Calculated properties

r²SCAN+rVV10 run on Eu3In2P4 [Pnnm] finished: stiffness coefficient c11 = 67.7 GPa, stiffness coefficient c12 = 29.3 GPa, stiffness coefficient c13 = 34.2 GPa, stiffness coefficient c22 = 107 GPa, stiffness coefficient c23 = 44.1 GPa, stiffness coefficient c33 = 113 GPa
r2SCAN meta-GGA run on hexagonal Zr6PtBi2 [#189] finished: stiffness coefficient c11 = 194 GPa, stiffness coefficient c12 = 87.4 GPa, stiffness coefficient c13 = 81.8 GPa, stiffness coefficient c33 = 164 GPa, stiffness coefficient c44 = 72.2 GPa